## AlTlCs2Cl6 (space group No. 225), +1.5% biaxial strain parallel to (111)
PET-OMat-S+D3(BJ) (machine-learned potential) results
volume: 31.4 Å³/atom